Computed values

Q: What does vdW-DF-cx give for NbMo2CrO6 in R3 (remark: doubtful: it includes the strain energy of another functional's geometry)?
A: The E$_{f}$ is -1.99 eV atom⁻¹.

Task: estimate the HSE result for Nb2Ni in I4/mcm.
Answer: DOS within ~0.2 eV of E$_{F}$ 0.859 states/eV per atom

Task: estimate the r²SCAN result for SrZrSi$_{2}$O$_{7}$ in C2 ((001)-plane biaxial strain: -1%) (remark: without LO-TO splitting).
Answer: top zone-centre optical mode 989 1/cm

Task: estimate the PBEsol+DMFT result for TiAlN2 in P4/mmm.
Answer: largest paramagnetic-state d-shell local moment at long times 0.119 Bohr magnetons, maximum instantaneous local moment of a d shell 1.429 Bohr magnetons and quasi-particle mass in units of the bare band mass 1.248

Task: estimate the GGA-PBEsol result for TaTiMo$_{10}$ in P$\bar{1}$.
Answer: mean atomic volume 15.5 Å3/atom

Task: estimate the PET-MAD-S 1.6 (machine-learned potential) result for Al$_{3}$In$_{2}$P$_{4}$Sb in P1.
Answer: polycrystalline longitudinal sound velocity 5.440 km/s, speed of sound (shear waves, polycrystal) 3.039 km/s and Debye characteristic temperature from elastic data 348.9 K

Task: estimate the HSE result for Sc$_{6}$Sn$_{2}$O in P$\bar{3}$m1 (remark: doubtful: it includes the strain energy of another functional's geometry).
Answer: E$_{f}$ -1.10 eV atom⁻¹

Task: estimate the HSE result for KF2 in I4/mmm.
Answer: calculated band gap 0.00 eV

Q: What does HSE give for Pd$_{5}$Al$_{3}$ in Cmmm?
A: The calculated band gap is 0.00 eV.

Task: estimate the PBEsol0 result for InAl$_{2}$As$_{2}$Sb in P3m1.
Answer: calculated band gap 1.58 eV

Task: estimate the GGA-PBEsol result for Ta$_{5}$Rh$_{2}$ in I4/mmm.
Answer: mean atomic volume 16.6 Å3/atom

Task: estimate the GGA-PBEsol result for Zr4NiSn in I422.
Answer: ρ(300 K) 137.8 μΩ cm

Task: estimate the HSE result for Hf$_{2}$CO in I4$_{1}$/amd (remark: doubtful: it includes the strain energy of another functional's geometry).
Answer: E$_{f}$ -1.76 eV atom⁻¹

Q: What does GGA-PBEsol give for MgZn$_{5}$SSe$_{5}$ in Cm?
A: The E$_{f}$ is -0.65 eV atom⁻¹.

Q: What does r²SCAN+SOC give for MgHfZn in P4/nmm?
A: The E$_{f}$ is -0.12 eV atom⁻¹.

Q: What does r²SCAN give for MgHg2Zn5Se8 in P3m1?
A: The ρ$_{calc}$ is 5.802 g/cc, the avg. NN distance r$_{NN}$ is 2.484 Å, the lattice parameter a is 4.107 Å, the lattice parameter c is 27.12 Å and the ⟨d$_{NN}$⟩ (Se site, 4-fold coordination) is 2.528 Å.

Q: What does GGA-PBEsol give for FeNi$_{4}$ in I4/m?
A: The DOS within ~0.2 eV of E$_{F}$ is 1.265 states/eV per atom, the degree of spin polarisation around E$_{F}$ is -73.10 %, the Voigt–Reuss–Hill shear modulus is 104.3 GPa, the VRH-averaged elastic modulus E is 270.8 GPa, the max. atomic spin moment m$_{s}$ is 2.726 Bohr magnetons and the polycrystalline Poisson's ratio ν (Hill average) is 0.298.

Task: estimate the GGA-PBEsol result for SrZn$_{4}$Pd in P$\bar{6}$m2.
Answer: bulk modulus K 77 GPa

Task: estimate the LDA result for YPb$_{2}$ in Cmcm ((100)-plane biaxial strain: -1.5%).
Answer: calculated band gap 0.00 eV

Task: estimate the GGA-PBEsol result for Na$_{2}$LiGaI$_{4}$ in I4/mmm.
Answer: calculated minimum direct band gap 1.767 eV

Task: estimate the MACE-MPA-0 (machine-learned potential) result for lithium cyanamide (Li$_{2}$CN$_{2}$) in R$\bar{3}$m.
Answer: E$_{f}$ -0.74 eV atom⁻¹

Q: What does GFN1-xTB (tight binding) give for SnGe3Si6 in Imm2 (+3% biaxial strain in the (100) plane, other dimensions held)?
A: The lowest optical phonon frequency at Γ (imaginary shown as negative) is 47.76 1/cm.

Q: What does PET-OMat-S (machine-learned potential) give for Zr$_{2}$As in I4/mmm?
A: The bulk modulus K is 120 GPa.

Task: estimate the GGA-PBEsol result for chalcopyrite magnesium silicon arsenide in I$\bar{4}$2d (shear strain of +3.6% between the [001] and [100] directions) (remark: without LO-TO splitting).
Answer: top zone-centre optical mode 389 1/cm

Q: What does HSE06+D3(BJ) give for Mg$_{3}$Te$_{2}$S in Cm?
A: The harmonic mean of the directional hole effective masses is 0.465 m_0, the Voigt–Reuss–Hill shear modulus is 10.62 GPa, the VRH-averaged elastic modulus E is 28.30 GPa, the maximum phonon frequency at Γ (simulation cell) is 354.2 1/cm and the polycrystalline Poisson's ratio ν (Hill average) is 0.333.

Task: estimate the GGA-PBEsol result for MgIrGa in I4mm.
Answer: bulk modulus K 119 GPa

Task: estimate the r²SCAN result for HfMoGa in I4mm.
Answer: ρ$_{0λ}$ within the basal plane 17.45 10⁻¹⁶ Ω m² and (ρλ)_c 9.607 10⁻¹⁶ Ω m²

Q: What does HSE give for Cd$_{6}$ZnS$_{7}$ in R3m?
A: The calculated minimum direct band gap is 2.174 eV.

Task: estimate the LDA result for InSnGaF$_{6}$ in P3.
Answer: E$_{f}$ -2.53 eV atom⁻¹

Q: What does optB88-vdW give for TiTaN$_{2}$ in P$\bar{3}$m1?
A: The lowest optical phonon frequency at Γ (imaginary shown as negative) is 187.1 1/cm.

Q: What does TASK give for AlBAs$_{2}$ in R3m?
A: The calculated band gap is 1.22 eV.

Task: estimate the r²SCAN result for RbNa$_{2}$TaSe$_{4}$ in I$\bar{4}$2m (8 GPa).
Answer: one-third of the trace of the high-frequency dielectric tensor 4.971, n$_{∞}$ (orientational average) 2.230 and birefringence (n$_{e}$ − n$_{o}$) -0.048